Calculated properties

compound, space group, theory, electronic DOS in a window of about ±0.4 eV centered on the Fermi energy [states/eV per atom]
Ga1 Ta1, "P21/m, #11", rMS-RPBEl, 0.262